DFT results

Compound & Symmetry & Case & experiment & Functional & Result \\
\hline
Rb$_5$NaC$_{36}$F$_6$ & Pm, #6 & without spin polarization & - & r2SCAN+rVV10 & calculated lowest direct bandgap 0.05 eV \\
calcium bromide iodide (CaIBr) & F$\bar{4}$3m, #216 & - & - & HSE06 & calculated lowest direct bandgap 5.00 eV \\
potassium trifluoroberyllate (KBeF$_3$) & P2$_1$2$_1$2$_1$, #19 & - & - & PBE & cell volume per atom 15.7 Å^3/atom \\
dolomite-type MnSn(BO$_3$)$_2$ & - & - & - & r2SCAN+U & degree of spin polarisation of a current flowing in the best direction 0.0 %; largest altermagnetic splitting between spin-up and spin-down bands 0.00 eV; average altermagnetic spin splitting 0.000 eV \\
monoclinic LiYO2 & P21/c & - & LiYO2 (phase not stated): density 4.12 g/cm³ & r²SCAN & theoretical density 4.09 g/cm3; E$_{hull}$ (compound itself excluded from the hull) 15 meV atom⁻¹; cohesion energy 6.00 eV atom⁻¹ \\
Gd3NiGe2 & Pnma & - & - & r²SCAN & theoretical density 8.17 g/cm3; E$_{hull}$ (compound itself excluded from the hull) -44 meV atom⁻¹; cohesion energy 4.92 eV atom⁻¹; DOS(E$_F$) 0.41 per eV per atom \\
La$_2$GeTe & R$\bar{3}$m, #166 & - & - & PBE & formation enthalpy -1.27 eV atom⁻¹ \\
TcO(SO$_4$)·H$_2$O & C2/m, #12 & - & - & r²SCAN & theoretical density 3.21 g/cm3; E$_{hull}$ (compound itself excluded from the hull) 3 meV atom⁻¹; cohesion energy 4.42 eV atom⁻¹ \\
CaMn$_2$O$_4$ & Cmcm, #63 & - & - & r2SCAN+rVV10 & formation enthalpy -2.50 eV atom⁻¹ \\
BaAuF & P4/nmm, #129 & - & - & r2SCAN+rVV10 & theoretical density 8.22 g/cm3; E$_{hull}$ (compound itself excluded from the hull) 112 meV atom⁻¹; cohesion energy 4.69 eV atom⁻¹ \\
BaHF$_3$ & P2$_1$/m, #11 & - & - & r2SCAN+rVV10 & cell volume per atom 13.7 Å^3/atom \\
PtSi$_4$P$_2$ & Cm, #8 & - & - & HSE06 & calculated energy gap 1.30 eV \\
KBa$_3$SnSb & R3m, #160 & - & - & r2SCAN+rVV10 & cell volume per atom 47.7 Å^3/atom \\
Ag3VTe4 & P-43m & - & - & r²SCAN & magnetization M 0.00 μ_B/atom \\
Mn$_2$Pd$_4$InSb & P4/mmm, #123 & - & - & r²SCAN & cell volume per atom 16.4 Å^3/atom \\
iron(III) fluoride (FeF$_3$) & R32, #155 & - & FeF3 (R-3c): formation enthalpy -1042.3 kJ/mol, or -2.7007 eV/atom (298 K) & r²SCAN & formation enthalpy -2.50 eV atom⁻¹ \\